The (032) surface of Li2BeSiSe4 in Pc was studied in r2SCAN (remark: perhaps lowered by a distortion), where its surface energy per unit area equals 0.36 J m-2.

Within r²SCAN+D4, a (001) slab of boron monoselenide (BSe) in Cmc21, orthorhombic is found to have a surface energy per unit area of 0.12 J m-2.